Computed values

Calculations on Sc4AuAsSe2 (space group P2/m) with r2SCAN yield a real part of the dielectric function at 633 nm of 3.3 and an imaginary permittivity ε″ at 633 nm of 11.

With r2SCAN, we obtain for BaPd2PtIn4 (space group R-3m, no. 166) a real part of the dielectric function at 633 nm of -9.1 and an imaginary permittivity ε″ at 633 nm of 11.